Simulation summary

Within r2SCAN on r2SCAN+rVV10 geometries, a surface Rh atom (bonded to 9 Rh, and to N and 3 Si of the adsorbate; level with the adsorbate-free surface's top heavy atom) beside reacted trisilylamine (split into H3NSi3 (on Rh) and 6 × H (on Rh)) on clean Rh(111) surface (adsorbed at an areal density of 1.01/nm²) (remark: other products may be lower) is found to have a Q_Bader of Rh (ground state) of 0.01 e and a Bader charge on core-ionised Rh, counting the hole's positive charge of -0.09 e.